Simulation summary

## LaCu2P2(100) surface (No. 139), 7.7 Å film
HSE06 results
electron work function: 4.19 eV

## KCoCl3 (P63/mmc), (10-10) surface, 17.7 Å film
vdW-DF2 results
remark: doubtful
electron work function: 5.11 eV

## Sc3Ir2Zn(101) surface (No. 123), 9.1 Å film
r²SCAN results
electron work function: 3.60 eV

## Nb4VGa3 (I4/mcm), (101) surface, 8.9 Å film
HSE06 results
electron work function: 4.04 eV

## Pd6Cu5Ge (Cmmm), (010) surface, 6.3 Å film
r²SCAN results
electron work function: 4.80 eV

## CrB-type ScSi (Cmcm), (100) surface, 7.9 Å film
GGA-PBEsol results
electron work function: 4.00 eV

## Mg5ZnGa6(001) surface (No. 71), 6.3 Å film
HISS results
electron work function: 3.83 eV

## YScPd2Ga2(10-10) surface (No. 164), 11.4 Å film
GGA-PBEsol results
electron work function: 4.52 eV

## YNi4ZnSn2(11-20) surface (No. 166), 4.2 Å film
HISS results
electron work function: 4.31 eV

## NbV6Mo2(001) surface (No. 12), 8.7 Å film
r²SCAN results
electron work function: 3.71 eV

## YGa6(101) surface (No. 125), 4.6 Å film
HSE06 results
electron work function: 4.44 eV

## perovskite GdVO3(001) surface, 7.9 Å film
r2SCAN+SOC results
remark: not the ground state
electron work function: 3.25 eV

## Ta4WMo (P4/mmm), (110) surface, 4.5 Å film
HSE12s+SOC results
electron work function: 4.71 eV

## TaPtZn2(110) surface (No. 99), 6.0 Å film
r²SCAN results
electron work function: 4.57 eV

## CaRhSi(100) surface (No. 129), 8.2 Å film
rev-vdW-DF2 results
electron work function: 3.50 eV

## Sr2Pt2Sn(100) surface (No. 15), 9.8 Å film
HSE06 results
electron work function: 2.64 eV

## Pd4P(001) surface (No. 88), 11.1 Å film
HSE06 results
electron work function: 4.46 eV

## Ta2CN(110) surface (No. 36), 12.4 Å film
HSE03 results
electron work function: 2.89 eV

## Au3InSb2(110) surface (No. 139), 8.4 Å film
LDA results
electron work function: 4.64 eV

## ScAuAg, (110) film, about 7 Å thick, with Cd for the outermost Ag
r²SCAN results
electron work function: 4.28 eV

## Y3ScAg2(110) surface (No. 123), 10.0 Å film
mBEEF results
electron work function: 3.16 eV

## stannite Cu2HgGeS4 (I-42m), (100) surface, 13.6 Å film
GGA-PBEsol results
electron work function: 5.82 eV

## PtGaSi(100) surface (No. 129), 10.2 Å film
r2SCAN+rVV10 results
electron work function: 4.87 eV

## TiMnSb(010) surface (No. 62), 5.7 Å film
r²SCAN results
remark: doubtful
electron work function: 4.06 eV